Simulation summary

crystal	system	theory	remark	result
Na<sub>2</sub>Si<sub>2</sub>O<sub>5</sub> in non-crystalline form	reaction Na-O + HF → Na-F + H-O of one molecule with one Na-O bond, at one 2.39 Å bond picked as typical, with the attacked Na bonded to 4 O, and the leaving O to 1 Si and 5 Na at angles of 80°, 81°, 105°, 117° and 155° to the bond	PBE0-D3(BJ) on r2SCAN+rVV10 geometries	the same calculation in r2SCAN+rVV10 missed its lab check on reaction energies; a learned potential made the glass; other bonds change too; the search is unsure in glasses with a metal; the molecule falls apart with no barrier	ΔE<sub>r</sub> with respect to the isolated gas molecule and the empty glass host (exothermic if < 0) -0.89 eV
amorphous In-Ga-Zn oxide (In:Ga:Zn = 1:3:2)	O atom (neighbours Ga at 1.93 Å (which has 5 O), Ga at 1.94 Å (5 O), Zn at 2.04 Å (5 O), In at 2.16 Å (5 O)), defect-free, quenched sample 7, 1 eV broadening, energy scale calibrated to ZnO's measured peak	LAK with a full core hole on r2SCAN geometries	not checked against measurements; a learned potential made the glass	oxygen K-edge photoabsorption cross section at peak 1 of 3 1.28 Mb; maximum cross-section σ<sub>max</sub> of O K-edge absorption peak 2 of 3 0.64 Mb; O K-edge absorption cross section at the 3rd of 3 peaks 0.67 Mb
CH<sub>3</sub>C(CH)O(a) → CH<sub>3</sub>CCH(a) + O(a) on the Ir(100) facet	-	RPBE//rev-vdW-DF2	not checked against measurements	ΔE<sub>rxn</sub> (species adsorbed separately) -0.37 eV
Ru(acac)2(CO)2 adsorbed on Ru/Si-terminated CsCl-type RuSi(110)	acac: acetylacetonate	detailed balance with unit sticking on rev-vdW-DF2	this method missed its lab check on binding energies	log₁₀ of the desorption rate coefficient in s⁻¹ at 400 °C 14.0